GaAs, Zn-vacancy pair (Zn(Ga)–V(As)), charge +1, spin 1/2, about Cs symmetry, nucleus: As with 4 Ga at 2.45 to 2.46 Å, 6.19 Å from the atom with the most spin | DD-PBE0 on HSE06 geometries (remark: this charge is never the stable one; the isotropic part lacks core polarization) | ⁷⁵As isotropic hfcc 26.8 MHz | b(⁷⁵As) (anisotropic hf term, A∥ = a + 2b) 4.38 MHz